With r²SCAN, we obtain for a tungsten-for-boron substitution in zincblende boron monophosphide (charge-neutral, 1 unpaired spin) (remark: rough, as its electronic state depends on the k-points; the force constants are rough; sensitive to a small gap between the defect's levels) an on-site spring constant k_min of tungsten in the most compliant direction of 29.8 eV/Å², a W self-force constant in the principal direction of intermediate stiffness of 30.4 eV/Å² and a W self-force constant along the stiffest principal axis of 30.4 eV/Å².
Calculations on a tungsten-for-germanium substitution in rutile germanium(IV) oxide (space group P4₂/mnm) (net charge +2 e) with GGA-PBEsol (remark: rough, as a distortion around the defect is nearly unstable) yield an on-site spring constant k_min of tungsten in the most compliant direction of 27.9 eV/Å², a W self-force constant in the principal direction of intermediate stiffness of 37.3 eV/Å² and a W self-force constant along the stiffest principal axis of 50.0 eV/Å².